DFT results

formula  space group  method  electron band mass [m₀]
Na3Al(SO4)3  R-3  r²SCAN  0.54